{"compound": "polar orthorhombic (Pca21) Hf0.5Zr0.5O2 with Ga on 6.25% of the cation sites and compensating vacancies on 1.56% of the O sites", "system": "(001) film at 0% biaxial strain, one quasi-random Hf15Zr15Ga2O63 cell, uniform polarization reversal with the polar and spacer layers swapping roles", "method": "HSE06 on r²SCAN+rVV10 geometries", "computed electronic band gap (at the transition state) [eV]": 5.2}
{"compound": "gas-phase dissociative electron attachment e⁻ + c-C4H8 → C4H7 (SMILES [CH]1CCC1) + H⁻", "system": "parent molecule: cyclobutane", "method": "ωB97M-V//ωB97X-D3(BJ)", "remark": "not checked against measurements", "minimum energy thermochemically required for the reaction at 0 K [eV]": 3.43}
{"compound": "gaseous NbO(NH2)3⁻", "system": "doublet, anion of: triamidooxoniobium", "method": "ωB97X-D3(BJ)", "d(Nb–O) [Å]": 1.746, "minimum center–ligand bond length r(Nb–N) [Å]": 2.063, "center-to-ligand d_max(Nb–N) [Å]": 2.080, "N-Nb-N bond angle (min.) [°]": 86, "largest angle subtended at Nb by two N atoms [°]": 114, "θ_min(N–Nb–O) [°]": 112}
{"compound": "N on As's site in free-standing monolayer arsenene (buckled honeycomb)", "method": "r²SCAN+rVV10+SOC", "remark": "depends on the cell's size; such values missed their lab check", "trap level Et − Ev (0/-) [eV]": 1.96, "trap depth Ec − Et (0/-) [eV]": -0.17, "ε(0/-1) vs. vacuum [eV]": -3.58}
{"compound": "Ru(CH3C(CH)C(CH2)CH3)(CO)3 adsorbed on Ru/Si-terminated CsCl-type RuSi(110)", "method": "r²SCAN+rVV10//rev-vdW-DF2", "remark": "the same calculation in rev-vdW-DF2 missed its lab check", "E_form using solid Ru and CH4, H2O and H2 gases as references [eV]": 10.89}
{"compound": "surface dissociation step C2H6(ad) → 2 CH3(ad) on Al3Sc(111), Al/Sc termination", "method": "harmonic transition-state theory on optB88-vdW//rev-vdW-DF2", "remark": "the same calculation in rev-vdW-DF2 missed its lab check on barriers", "log10(kf/s⁻¹) at 200 °C": -13.2, "log10(kf/s⁻¹) at 300 °C": -8.5, "log10(kf/s⁻¹) at 400 °C": -5.2, "log10 of the backward rate constant in site⁻¹ s⁻¹ at 300 °C and unit coverages": -7.0, "log10 of the reaction probability per gas-surface collision at 300 °C": -20.2}
{"compound": "amorphous InGaZnO4 of low density (4.75 g/cm³)", "system": "O atom (bonded to 2 In and 1 Zn; 3.94 Å from the defect) at an O vacancy holding one H (charge +1; as H on metal; the missing O was bonded to 2 In and 1 Ga; nearest metals Ga at 1.7 Å, In at 2.0 Å, In at 2.4 Å, Ga at 3.3 Å and Zn at 3.8 Å)", "method": "LAK on r²SCAN geometries", "remark": "such values missed their lab check; a learned potential made the glass", "¹⁷O C_Q [MHz]": 4.07}
{"compound": "amorphous Si3N4 with 4.3 NH2 and 4.3 NH per nm²", "system": "band of the scissor of NH2 bonded to Si (5 modes per cell), 1.2 nm² cell", "method": "DFT-PBEsol", "remark": "such values missed their lab check in r2SCAN+rVV10; one small patch, and a learned potential made the glass", "intensity-weighted centroid of the harmonic frequencies [cm^-1]": 1484}
{"compound": "the gas-phase addition MoO2(acac)2 + NH3 → MoO(acac)2(NH2)(OH)", "system": "acac: acetylacetonate", "method": "ωB97M-V//ωB97X-D3(BJ)", "remark": "not checked against measurements", "ΔH‡ (298 K, singlet path, vs. separated reactants) [kJ/mol]": 133.8}
{"compound": "reaction SiFI* → SiI* + F* on Si-terminated ZrSi2(021) (axes c < a < b)", "method": "optB88-vdW//rev-vdW-DF2", "remark": "the same calculation in rev-vdW-DF2 missed its lab check", "energy barrier for the surface reaction from the adsorbed initial state [eV]": 0.58}
{"compound": "AlFI2* → AlFI* + I* on the Al-terminated Al3Ta(110) surface", "method": "r²SCAN+rVV10//rev-vdW-DF2", "remark": "this method puts whole depositions too far uphill", "ΔE_rxn (species adsorbed separately) [eV]": 0.55}
{"compound": "hydroxylated monoclinic ZrO2(-111), with 4.5 bridging OH per nm²", "system": "reaction O-H* + Ru(EtCp)2 → O-Ru(EtCp)* + EtCpH (Ru(EtCp)2 = bis(ethylcyclopentadienyl)ruthenium) at a full inhibitor layer of acetylacetone (enol) (bound by Hacac + OH* → C5H7O2* + H2O; 3.0 per nm²), 1.33 nm² cell, gas at 10 Pa", "method": "transition-state theory on HSE06-D3(BJ)//r²SCAN+rVV10", "remark": "not checked against measurements; from a constrained structure, not a true saddle; the final products' energy is unknown; with estimated vibrations", "log₁₀ of the net reaction rate per surface site (s⁻¹) at 150 °C, side reactions ignored": -62.1, "log₁₀ of the net reaction rate per surface site (s⁻¹) at 250 °C, side reactions ignored": -50.6, "log₁₀ of the net reaction rate per surface site (s⁻¹) at 350 °C, side reactions ignored": -42.7}
{"compound": "gas-phase dissociative ionization e⁻ + HfCp2H → HfCp2 + H⁺ + 2 e⁻", "method": "ωB97M-V//ωB97X-D3(BJ)", "remark": "not checked against measurements; a ground state's spin is unsure", "minimum energy thermochemically required for the reaction at 0 K [eV]": 16.90}
{"compound": "initially bare Al(111), after adsorbing 1.2 Br per nm²", "system": "0.83 nm² cell", "method": "r²SCAN+rVV10", "avg. Bader partial charge prior to modification, surface Al binding 1 added Br [e]": 0.01, "mean Bader charge of surface Al bonded to 1 added Br, after modification [e]": 0.76, "⟨d(Al–Al)⟩ of the intact back bonds before modification for surface Al bonded to 1 of the added Br atoms [Å]": 2.833, "⟨d(Al–Al)⟩ of the intact back bonds after modification for surface Al bonded to 1 of the added Br atoms [Å]": 2.925}
{"compound": "1T-PtSe2 monolayer, free-standing, with one top-side Se point vacancy and one Mo atom", "method": "RPBE on r²SCAN+rVV10 geometries", "remark": "the same calculation in r2SCAN+rVV10 missed its lab check", "saddle-point energy for permeation relative to the free atom [eV]": -1.07, "energy at the through-sheet saddle point with respect to an adatom on the defect-free sheet [eV]": 0.09}
{"compound": "the gas-phase reaction Cu(acac)(PH3) → Cu(acac) + PH3", "system": "acac: acetylacetonato", "method": "ωB97M(2)//PBE0-D3(BJ)", "remark": "this method missed its lab check", "bond dissociation enthalpy at 298 K [kJ/mol]": 147.5}
{"compound": "a-Al2O3 with a surface OH coverage of 7.2 per nm²", "system": "reaction O-H* + MoO2Cl2 → O-MoO2Cl* + HCl at a full inhibitor layer of 1-octanethiol (bound by OctSH + OH* → C8H17S* + H2O; 4.5 per nm²), 1.11 nm² supercell, gas pressure 10 Pa", "method": "transition-state theory on HSE06-D3(BJ)//r²SCAN+rVV10", "remark": "not checked against measurements; an unconfirmed saddle; one patch of a glass that a learned potential made; the slab has a lower form; with estimated vibrations", "log10 of the rate constant from the adsorbed state in s⁻¹ at 400 °C": 1.9}
{"compound": "hexagonal gallium(III) nitride", "system": "Al_Ga-N_i complex, charge +2, spin 1/2, about C1 symmetry, nucleus: N with 1 N at 1.18 Å and 2 Ga at 2.06 to 2.12 Å, 1.18 Å from the atom with the most spin", "method": "r²SCAN on HSE06 geometries", "remark": "in a test radical the isotropic part was over 25% off the all-electron value", "isotropic ¹⁴N hfcc [MHz]": 9.56, "dipolar hyperfine coupling T of ¹⁴N (A∥ = A_iso + 2T) [MHz]": 16.4}
{"compound": "C2H5* → C2H4* + H* step on the Si-terminated PtSi(011) slab (axes b < a < c)", "method": "harmonic transition-state theory on RPBE//rev-vdW-DF2", "log10(kf/s⁻¹) at 200 °C": -2.0, "log10(kf/s⁻¹) at 300 °C": 0.6, "log10(kf/s⁻¹) at 400 °C": 2.5, "log10 of the backward rate constant in site⁻¹ s⁻¹ at 300 °C and unit coverages": -0.3}
{"compound": "α-AlF3(01-12) with a single AlF3 ad-unit", "system": "ligand transfer F* + NbCl5 → Cl* + NbFCl4, which hands Cl to the added Al atom (originally bonded to 5 F), simulation cell with a 1.92 nm² cross-section parallel to the surface", "method": "r²SCAN+rVV10", "remark": "this method missed its lab check on barriers; a higher saddle may lie on the way; a lower path may exist; the barrier may be largely the molecule's release from another site", "activation barrier relative to the adsorbed state [eV]": 1.60, "saddle-point energy relative to the separated reactants [eV]": -0.21, "transition-state energy relative to the adsorbed products [eV]": 1.33, "effective activation energy Ea,eff (largest uphill climb from any state to a later one, desorption included) [eV]": 1.88}
{"compound": "iridium interstitial in amorphous Si3N4", "system": "total charge +1, EF halfway between the band edges, sample mean over cells with the metal at each cell's lowest-energy site", "method": "HSE06 on r²SCAN geometries", "remark": "not checked against measurements; a learned potential made the glass; the guest binds to a flaw of the glass in some cells", "dissolution energy with respect to a free Ir atom [eV]": -4.00}
{"compound": "vitreous MgSiO3", "system": "one H2 molecule", "method": "rev-vdW-DF2 on r²SCAN+rVV10 geometries", "remark": "not checked against measurements; a learned potential made the glass; in some cells counted from a lower form of the glass, or a lower path may be missing", "median Ea for permeation (highest transition state on the easiest route through the glass vs. the free gas, n = 5 cells) [eV]": 1.36, "median diffusion activation energy ED (5 cells, maximum along the most favourable pathway through the glass, measured from the most stable site) [eV]": 1.42}
{"compound": "amorphous In-Ga-Zn oxide (In:Ga:Zn = 4:1:1)", "system": "In atom (bonded to 5 O at 2.03 to 2.22 Å), defect-free, quenched sample 3", "method": "DFT-r2SCAN", "remark": "such values missed their lab check, which had only other elements; a learned potential made the glass", "¹¹⁵In C_Q [MHz]": 142, "ηQ": 0.62}
{"compound": "amorphous SiO2 surface at a coverage of 4.1 OH per nm²", "system": "C atom (in a molecule with no bond to the surface; bonded to 3 H and C; one of 2 alike) of intact adsorbed Hf(MeCp)2Me(OMe), adsorption density 0.69 nm⁻²", "method": "r²SCAN ΔSCF on r²SCAN+rVV10 geometries", "remark": "not checked against measurements; one small patch, and a learned potential made the glass; the surface is metastable, as it has a lower form", "core-level C 1s binding-energy shift (relative to C bonded to 3 H and C in gaseous Hf(MeCp)2Me(OMe)) [eV]": -0.11, "initial-state part of the C 1s shift (relative to C bonded to 3 H and C in gaseous Hf(MeCp)2Me(OMe)) [eV]": 0.48, "final-state (screening) part of the C 1s shift (relative to C bonded to 3 H and C in gaseous Hf(MeCp)2Me(OMe)) [eV]": -0.59}
{"compound": "Si substituting for Al at the coincidence interface of NiAl(110) with Si-terminated 3C-SiC(111)", "system": "area per solute 1.16 nm², supercell with 10:14 surface cells, rotation angle 10.9°, in-plane strains in SiC of 1.4% and -0.6%", "method": "RPBE", "remark": "not checked against measurements; an idealized interface, with no sites tried inside the SiC", "min E_seg vs. substitutional solute in bulk NiAl (E_seg < 0: segregation favored) [eV]": -0.46}
{"compound": "clean Cu(111)", "system": "tetrakis(dimethylamido)hafnium adsorbed on a full inhibitor layer of methanesulfonic acid (bound by MeSO3H → CH3SO3* + ½ H2; 5.4 per nm²), less one molecule per cell,, cell footprint 1.48 nm²", "method": "optB88-vdW//r²SCAN+rVV10", "remark": "not checked against measurements; the inhibitors move aside, over an unknown barrier; the reference layer relaxed to a lower form", "adsorption energy for molecular (undissociated) adsorption, negative if favourable [eV]": -1.56}
{"compound": "the gas-phase dissociation MeSO3H → SO2(OH) + CH3", "system": "parent molecule: methanesulfonic acid", "method": "r²SCAN-D4//ωB97X-D3(BJ)", "remark": "not checked against measurements", "ΔE_diss(0 K) [eV]": 2.94}
{"compound": "h-BN", "space_group": "P63/mmc", "system": "Be on B's site", "method": "DFT-HSE06", "remark": "not checked against measurements", "emission FWHM at room temperature for electron capture in charge state 0 [eV]": 0.53}
{"compound": "bare W(110)", "system": "Hf(NO3)4 adsorbed on a full inhibitor layer of butanethiol (bound by BuSH → C4H9* + S* + ½ H2; 2.7 per nm²), 1.48 nm² cell", "method": "rev-vdW-DF2//r²SCAN+rVV10", "remark": "not checked against measurements; its electronic state is in doubt; the adsorbed precursor is ionized, so this holds only at about one per cell", "adsorption energy for molecular (undissociated) adsorption, negative if favourable [eV]": -0.90}
{"compound": "aluminum adatom on a single layer of InSe in vacuum, with no substrate", "method": "DFT-HSE06", "stable charge state at midgap Fermi level [e]": 1, "largest stable q (signed) [e]": 1, "most negative stable charge state [e]": 0.00}
{"compound": "C", "space_group": "Fd-3m", "system": "Sb on C's site, net spin 0 μB at charge +1 and 1 μB at charge 0", "method": "DFT-HSE06", "trap level Et − Ev (+/0) [eV]": 5.13, "trap depth Ec − Et (+/0) [eV]": 0.16}
{"compound": "gas-phase reaction Zn(OSiMe3)2 → Zn(OSiMe3) + OSiMe3", "method": "a collision-limit estimate on CCSD(T)//PBE0-D3(BJ)", "remark": "not checked against measurements", "log₁₀ of the upper-bound high-pressure-limit rate coefficient in s⁻¹ at 200 °C": -30.3, "log₁₀ of the upper-bound high-pressure-limit rate coefficient in s⁻¹ at 300 °C": -21.6, "log₁₀ of the upper-bound high-pressure-limit rate coefficient in s⁻¹ at 400 °C": -15.5}